1. TaNbAsP (Imm2), +2% biaxial strain in the (001) plane: GGA-PBE lattice constant a 3.459 Å, lattice constant b 3.484 Å, lattice constant c 11.40 Å, density 9.181 g/cm³, mean distance to the nearest neighbour 2.583 Å, shortest distance from As to its first shell of neighbours 2.634 Å
2. TaNb2N3 (Cmcm, No. 63), Cmcm order with 33% unlike pairs: GGA-PBE volume 10.7 Å³/atom